DFT (PBEsol) gives GeIr<sub>2</sub>Mn in Fm-3m (in the unit cell of ZnIr<sub>2</sub>Ge) a mean nearest-neighbour distance of 2.612 Å and a ⟨d⟩ from the Mn site to its 8 NNs of 2.612 Å. DFT (PBEsol) predicts that CrSb<sub>2</sub> in Pnn2 (uniaxially strained by +2% along [100], zero transverse strain) has a mean nearest-neighbour distance of 2.675 Å, a distance from chromium to the closest atom in its first coordination shell of 2.675 Å and a distance from chromium to the furthest atom in its first coordination sphere of 2.708 Å. r2SCAN meta-GGA predicts that Ag<sub>3</sub>Ni<sub>5</sub> in Fmmm (uniaxially strained by -3.6% along [100], zero transverse strain) has a mean nearest-neighbour distance of 2.522 Å, a distance from nickel to the closest atom in its first coordination shell of 2.480 Å and a distance from nickel to the furthest atom in its first coordination sphere of 2.882 Å. r2SCAN meta-GGA gives Zr2NiGeSi in C2/m (+2.4% biaxial strain in the (001) plane, other dimensions held) a mean nearest-neighbour distance of 2.533 Å, a distance from nickel to the closest atom in its first coordination shell of 2.314 Å and a distance from nickel to the furthest atom in its first coordination sphere of 2.484 Å. r2SCAN meta-GGA predicts that OZr<sub>3</sub> in R-3c (uniaxially strained by +2.25% along [11-20], zero transverse strain) has a mean nearest-neighbour distance of 2.276 Å, a distance from oxygen to the closest atom in its first coordination shell of 2.263 Å and a distance from oxygen to the furthest atom in its first coordination sphere of 2.301 Å. DFT (PBEsol) gives GaPdMn2N in P4/mmm (on the lattice of FePdMn2N) a mean nearest-neighbour distance of 2.061 Å and a ⟨d⟩ from the Ga site to its 2 NNs of 1.878 Å. r2SCAN meta-GGA gives Ga<sub>2</sub>MoW<sub>2</sub> in P4/mbm (in the unit cell of Ta<sub>2</sub>MoGa<sub>2</sub>) a mean nearest-neighbour distance of 2.567 Å and a ⟨d⟩ from the W site to its 6 NNs of 2.661 Å. DFT (PBEsol) gives Co2Pd2Cu3 in Imm2 (+2% uniaxial strain along [100], other dimensions held) a mean nearest-neighbour distance of 2.536 Å, a distance from palladium to the closest atom in its first coordination shell of 2.549 Å and a distance from palladium to the furthest atom in its first coordination sphere of 2.667 Å. r2SCAN meta-GGA gives Ge<sub>2</sub>NbSc<sub>2</sub>Ti in P-4m2 (+3% biaxial strain in (001), no Poisson relaxation) a mean nearest-neighbour distance of 2.830 Å, a distance from scandium to the closest atom in its first coordination shell of 2.906 Å and a distance from scandium to the furthest atom in its first coordination sphere of 2.908 Å. r2SCAN meta-GGA predicts that Ba<sub>3</sub>Cu<sub>4</sub>O<sub>8</sub>Sr in Cm (+3% biaxial strain in (010), no Poisson relaxation) has a mean nearest-neighbour distance of 2.111 Å, a distance from copper to the closest atom in its first coordination shell of 1.893 Å and a distance from copper to the furthest atom in its first coordination sphere of 2.035 Å. r2SCAN meta-GGA predicts that MgO<sub>3</sub>Ti in P4mm (in the unit cell of MgHfO<sub>3</sub>) has a mean nearest-neighbour distance of 1.907 Å and a ⟨d⟩ from the Ti site to its 5 NNs of 1.968 Å. HSE06 hybrid DFT predicts that ordered Na<sub>0.8</sub>K<sub>0.2</sub>I in R-3m (in the unit cell of Na<sub>4</sub>AgI<sub>5</sub>) has a mean nearest-neighbour distance of 3.186 Å and a ⟨d⟩ from the K site to its 6 NNs of 3.399 Å. HSE06 hybrid DFT gives GaN<sub>4</sub>ScY<sub>2</sub> in Pmm2 (in the unit cell of Y<sub>2</sub>ScInN<sub>4</sub>) a mean nearest-neighbour distance of 2.293 Å and a ⟨d⟩ from the Ga site to its 6 NNs of 2.313 Å. r2SCAN meta-GGA gives Ca<sub>2</sub>Ga<sub>2</sub>O<sub>5</sub> in Ima2 (uniaxially strained by +2.4% along [010], zero transverse strain) a mean nearest-neighbour distance of 1.996 Å, a distance from gallium to the closest atom in its first coordination shell of 1.835 Å and a distance from gallium to the furthest atom in its first coordination sphere of 2.109 Å. HSE06 hybrid DFT gives C<sub>3</sub>N<sub>6</sub>Y<sub>2</sub> in C2/m (uniaxially strained by +2% along [010], zero transverse strain) a mean nearest-neighbour distance of 1.423 Å, a distance from yttrium to the closest atom in its first coordination shell of 2.341 Å and a distance from yttrium to the furthest atom in its first coordination sphere of 2.506 Å. r2SCAN meta-GGA predicts that In<sub>2</sub>Zr<sub>3</sub> in R-3m (in the unit cell of Ti<sub>3</sub>In<sub>2</sub>) has a mean nearest-neighbour distance of 2.846 Å and a mean first-shell distance ⟨R⟩ for the Zr site of 3.065 Å.